Simulation summary

Crystal; Symmetry; Case; Theory; Remark; Result; experimental value
Ga4Tl4S6TeSe; Cm; -; PBEsol; doubtful; orientationally averaged effective hole mass (harmonic average) 1.438 m_0; -
AgAu2Nb; Cm; neutral Au_i center, 36-atom cell, from the pure elements; PBEsol; -; ΔE_f 4.17 eV; -
In2NiDy (001); Cmcm; 3.7 Å film; r²SCAN; -; workfunction 3.91 eV; -
Pd2SrSi2; -; thin (100)-oriented layer, about 8 Å thick; r²SCAN; -; electronic DOS in a window of about ±0.2 eV centered on the Fermi energy 0.578 states/eV per atom; -
RhNaRb2Br6; -; thin (10-10)-oriented layer, about 13 Å thick (on the ordered crystal's own axes), with Cs for the outermost Rb; sX-LDA; -; E_vac − E_CBM 3.38 eV; -
Ga4NP2As; Pmm2; neutral v_Ga center (next to 4 P), 32-atom cell, from the pure elements; r²SCAN; -; ΔE_f 4.33 eV; -
galena (PbS); Fm-3m; -; AFQMC; -; E_coh 3.761 eV atom⁻¹; cohesive energy = 574.2 kJ/mol (298.15 K, atomisation enthalpy at 298 K)
CsI4 (001); P2_1/c; 10.2 Å film; r²SCAN; -; E_vac − E_CBM 3.66 eV; -
Ta5B2P; Fmmm; -; LDA; -; electronic DOS in a window of about ±0.4 eV centered on the Fermi energy 0.225 states/eV per atom; -
anti-CdCl2-type Cs2O; -; neutral Li_i center, 36-atom cell; PBEsol; -; maximum host-atom displacement 0.971 Å; -
AlFeMn (100); P4/nmm; 7.0 Å film; r²SCAN; -; specific surface energy 2.04 J m⁻²; -
Mg4MnPd5; P4/mmm; (110) surface, 6.4 Å film; PBEsol; "not the ground state; doubtful"; electronic DOS in a window of about ±0.2 eV centered on the Fermi energy 0.495 states/eV per atom; -